DFT results

Calculations on Mn (Fm-3m) with HSE03 yield a D(E) averaged from about 0.4 eV below to about 0.4 eV above EF of 0.783 states/eV per atom. With r²SCAN, we obtain for the Nb2Hf2CN2 (010) surface (Imm2, #44) (11.2 Å thick layer) a D(E) averaged from about 0.2 eV below to about 0.2 eV above EF of 0.426 states/eV per atom. With LDA, we obtain for AlBrI2 (Cm, #8) a calculated width of the largest electronic gap close to EF of 2.249 eV and a calculated HOMO-LUMO gap of 2.249 eV. With HISS, we obtain for the Co2CdF6 (10-11) surface (P-31m, #162) (13.2 Å thick layer) an E_vac − E_VBM of 8.59 eV. With PET-MAD-S 1.6 (machine-learned potential), we obtain for BiAg2SbF8 (I4/mmm, #139) (remark: doubtful: the cell and its end members may not have kept one structure) an E_mix (ref. AgBiF4 and AgSbF4, both P4/mmm) of 1.212 meV/atom. Calculations on GdTe2 (P4/nmm, #129) with PBEsol yield a formation energy of -1.27 eV atom⁻¹. With DD-RSH-CAM, we obtain for Cd2MgTe3 (Cm, #8) a calculated width of the largest electronic gap close to EF of 2.280 eV and a calculated HOMO-LUMO gap of 2.280 eV. Calculations on Si-site Ga (site 2 of 2) in Ti10Ge3Si3 (Amm2, #38) (1-in-6 replacement) with r2SCAN+SOC (remark: doubtful: it includes the strain energy of another functional's geometry) yield a substitution energy E_sub of 0.76 eV. Calculations on the Ge3Si2C (11-20) surface (P3m1, #156) (3.7 Å thick layer) with HSE06 yield a calculated direct gap Eg,dir of 1.288 eV. Calculations on CdRhF6 (R-3) with Hartree-Fock yield a maximum site-projected spin moment of 0.983 μB. Calculations on the (110) surface of MoNiAu2 (P4mm) (5.8 Å film) with PET-OMat-S (machine-learned potential) yield a surface energy per unit area of 1.58 J/m^2. Calculations on the CaSr4S5 (100) surface (I4/mmm, #139) (8.4 Å thick layer) with HISS yield an EA of 1.67 eV. Calculations on the ZnAgPO4 (100) surface (I-4, #82) (12.8 Å thick layer) with r2SCAN+rVV10 yield a calculated direct gap Eg,dir of 2.435 eV. Calculations on the Nb3Ti2N5 (110) surface (I4/mmm, #139) (8.6 Å thick layer) with HSEsol yield a WF of 2.86 eV. With HSE06, we obtain for the VZnO3 (001) surface (P-1, #2) (15.0 Å thick layer) a surface energy per unit area of 0.49 J/m^2. With mBEEF, we obtain for the Zn5Ni2La (010) surface (Immm, #71) (7.2 Å thick layer) a WF of 3.97 eV.